{"compound": "zircon scandium vanadate", "method": "a fit to the RPA's screening (on r²SCAN's bands)", "inverse screening radius [Å⁻¹]": 1.42}
{"compound": "corundum-type indium(III) oxide", "method": "a fit to the RPA's screening (on r²SCAN's bands)", "inverse screening radius [Å⁻¹]": 1.42}
{"compound": "NaInS2", "space_group": "R-3m, rhombohedral", "method": "a fit to the RPA's screening (on r²SCAN's bands)", "inverse screening radius [Å⁻¹]": 1.24}
{"compound": "HgZn2Te3", "space_group": "Cc", "method": "a fit to the RPA's screening (on r²SCAN's bands)", "inverse screening radius [Å⁻¹]": 1.15}
{"compound": "thulium sesquisulfide", "space_group": "P21/m, monoclinic", "method": "a fit to the RPA's screening (on r²SCAN's bands)", "inverse screening radius [Å⁻¹]": 1.30}
{"compound": "Zn2GeO4", "space_group": "Pnma", "method": "a fit to the RPA's screening (on r²SCAN's bands)", "inverse screening radius [Å⁻¹]": 1.37}
{"compound": "MgCdGe2As4", "space_group": "I-4", "method": "a fit to the RPA's screening (on r²SCAN's bands)", "inverse screening radius [Å⁻¹]": 1.16}
{"compound": "InSbS2", "space_group": "P21/m, monoclinic", "method": "a fit to the RPA's screening (on r²SCAN's bands)", "inverse screening radius [Å⁻¹]": 1.21}
{"compound": "Ag2HgO2", "space_group": "P43212, tetragonal", "method": "a fit to the RPA's screening (on r²SCAN's bands)", "inverse screening radius [Å⁻¹]": 1.34}
{"compound": "TlO(OH)", "space_group": "Pnma, orthorhombic", "method": "a fit to the RPA's screening (on r²SCAN's bands)", "inverse screening radius [Å⁻¹]": 1.30}
{"compound": "Sr4PI5", "space_group": "C2/m", "method": "a fit to the RPA's screening (on r²SCAN's bands)", "inverse screening radius [Å⁻¹]": 1.14}
{"compound": "Al2SbAs", "space_group": "P-4m2, tetragonal", "method": "a fit to the RPA's screening (on r²SCAN's bands)", "inverse screening radius [Å⁻¹]": 1.15}
{"compound": "beta-MoSi2", "space_group": "P6222", "method": "a fit to the RPA's screening (on r²SCAN's bands)", "inverse screening radius [Å⁻¹]": 1.48}
{"compound": "wurtzite-derived Zn2PN3", "method": "a fit to the RPA's screening (on r²SCAN's bands)", "inverse screening radius [Å⁻¹]": 1.48}
{"compound": "Ag3BiSe3", "space_group": "R3c", "method": "a fit to the RPA's screening (on r²SCAN's bands)", "inverse screening radius [Å⁻¹]": 1.25}
{"compound": "La3GaSe6", "space_group": "Cmc21, orthorhombic", "method": "a fit to the RPA's screening (on r²SCAN's bands)", "inverse screening radius [Å⁻¹]": 1.21}
{"compound": "AgZn2AlO4", "space_group": "I-42m, tetragonal", "method": "a fit to the RPA's screening (on r²SCAN's bands)", "inverse screening radius [Å⁻¹]": 1.40}
{"compound": "cadmium germanium phosphide chalcopyrite", "method": "a fit to the RPA's screening (on r²SCAN's bands)", "inverse screening radius [Å⁻¹]": 1.22}
{"compound": "MgBeSn2P4", "space_group": "I-4, tetragonal", "method": "a fit to the RPA's screening (on r²SCAN's bands)", "inverse screening radius [Å⁻¹]": 1.20}
{"compound": "hafnium oxysulfide", "space_group": "P4/nmm, tetragonal", "method": "a fit to the RPA's screening (on r²SCAN's bands)", "inverse screening radius [Å⁻¹]": 1.47}
{"compound": "ilmenite-type ZnSnO3", "space_group": "R-3", "method": "a fit to the RPA's screening (on r²SCAN's bands)", "inverse screening radius [Å⁻¹]": 1.45}
{"compound": "Ba2Si5N8", "space_group": "Pmn21, orthorhombic", "method": "a fit to the RPA's screening (on r²SCAN's bands)", "inverse screening radius [Å⁻¹]": 1.40}
{"compound": "Sc2MoO6", "space_group": "P42/mnm, tetragonal", "method": "a fit to the RPA's screening (on r²SCAN's bands)", "inverse screening radius [Å⁻¹]": 1.40}
{"compound": "CdC5N4H5Cl3", "space_group": "P21/c, monoclinic", "method": "a fit to the RPA's screening (on r²SCAN's bands)", "inverse screening radius [Å⁻¹]": 1.30}
{"compound": "Bi2GeO5", "space_group": "Cmc21, orthorhombic", "method": "a fit to the RPA's screening (on r²SCAN's bands)", "inverse screening radius [Å⁻¹]": 1.33}
{"compound": "scandia", "space_group": "R-3c, rhombohedral", "method": "a fit to the RPA's screening (on r²SCAN's bands)", "inverse screening radius [Å⁻¹]": 1.46}
{"compound": "La3Ga5HfO14", "space_group": "P321, trigonal", "method": "a fit to the RPA's screening (on r²SCAN's bands)", "inverse screening radius [Å⁻¹]": 1.41}
{"compound": "monoclinic Sr2CdWO6", "method": "a fit to the RPA's screening (on r²SCAN's bands)", "inverse screening radius [Å⁻¹]": 1.41}
{"compound": "scheelite hafnium germanate", "method": "a fit to the RPA's screening (on r²SCAN's bands)", "inverse screening radius [Å⁻¹]": 1.52}
{"compound": "alpha-quartz SiO2", "space_group": "P3221", "method": "a fit to the RPA's screening (on r²SCAN's bands)", "inverse screening radius [Å⁻¹]": 1.40}
{"compound": "NdTaO4", "space_group": "C2/c", "method": "a fit to the RPA's screening (on r²SCAN's bands)", "inverse screening radius [Å⁻¹]": 1.40}
{"compound": "In3Al8BiP12", "space_group": "P1, triclinic", "method": "a fit to the RPA's screening (on r²SCAN's bands)", "inverse screening radius [Å⁻¹]": 1.19}